DFT results

Crystal & Symmetry & System & Method & Remark & Result \\
\hline
Au & C2/m & - & vdW-DF-cx & - & density of states within about 0.4 eV of the Fermi level 0.291 states/eV per atom \\
SnZrNb$_{2}$S$_{8}$ & P2/m & neutral Nb interstitial, 24-atom cell & optB86b-vdW & - & density of states within about 0.4 eV of the Fermi level 0.492 states/eV per atom \\
ScHf$_{3}$N$_{2}$ & P$\bar{3}$m1 & neutral O at an interstitial site, 36-atom cell & SG4 & - & density of states within about 0.4 eV of the Fermi level 0.636 states/eV per atom \\
Ti$_{4}$Co$_{7}$Ge$_{6}$ & Im$\bar{3}$m & Ga incorporated on the Ge sublattice, 1 in 12 & GGA-PBEsol & - & density of states within about 0.4 eV of the Fermi level 0.706 states/eV per atom \\
Rh$_{3}$S$_{8}$ & R$\bar{3}$ & - & HSE & - & density of states within about 0.4 eV of the Fermi level 0.246 states/eV per atom \\
ZrNb$_{2}$P & Cmcm & neutral Zr antisite on the Nb site, 24-atom cell & HSE & - & density of states within about 0.4 eV of the Fermi level 0.393 states/eV per atom \\
CaAu$_{3}$Zn$_{3}$ & P6$_{3}$/m & - & HSE & doubtful & density of states within about 0.4 eV of the Fermi level 0.207 states/eV per atom \\
CaLaAl$_{2}$Si$_{2}$ & P$\bar{3}$m1 & neutral missing Ca atom, 24-atom cell & r²SCAN & - & density of states within about 0.4 eV of the Fermi level 0.423 states/eV per atom \\
MgY$_{3}$Ag$_{4}$ & P4/mmm & neutral missing Ag atom, 32-atom cell & HSE & - & density of states within about 0.4 eV of the Fermi level 0.605 states/eV per atom \\
CaNi$_{3}$O$_{4}$ & Pm$\bar{3}$n & S incorporated on the O sublattice, 1 in 16 & MS-B86bl & - & density of states within about 0.4 eV of the Fermi level 0.312 states/eV per atom \\
TaTi3C4 & Cmmm & Mn substituting for Ti (site 1 of 2), 1 in 12 & HSE & - & density of states within about 0.4 eV of the Fermi level 0.181 states/eV per atom; spin polarisation near the Fermi level -2.82 %; net spin moment of the cell 2.478 μB; largest spin moment on one atom 2.854 μB \\
Co$_{3}$GaAl$_{3}$ & R$\bar{3}$m & neutral Al antisite on the Ga site, 28-atom cell & LDA & - & density of states within about 0.4 eV of the Fermi level 0.552 states/eV per atom; spin polarisation near the Fermi level 5.60 %; net spin moment of the cell 2.616 μB; largest spin moment on one atom 0.230 μB \\
VSnSe4 & P-1 & - & rVV10 & doubtful: it relaxed to a cell whose proportions differ from the given one's by over 8% & density of states within about 0.4 eV of the Fermi level 0.686 states/eV per atom; spin polarisation near the Fermi level 40.28 %; shear modulus (Hill average) 16.90 GPa; Young's modulus (Hill average) 44.46 GPa; largest spin moment on one atom 0.934 μB; Poisson's ratio (Hill average) 0.315 \\
Pt$_{4}$S$_{3}$Te$_{5}$ & P3m1 & neutral missing S atom (site 1 of 3), 36-atom cell & r2SCAN+D3(BJ) & - & density of states within about 0.4 eV of the Fermi level 0.366 states/eV per atom \\
SnTe & P-3m1 & neutral F interstitial, 36-atom cell & r2SCAN+SOC & - & density of states within about 0.4 eV of the Fermi level 0.165 states/eV per atom \\
Ag$_{2}$Al & Cm & neutral missing Ag atom (site 1 of 4), 36-atom cell & LDA & - & density of states within about 0.4 eV of the Fermi level 0.281 states/eV per atom \\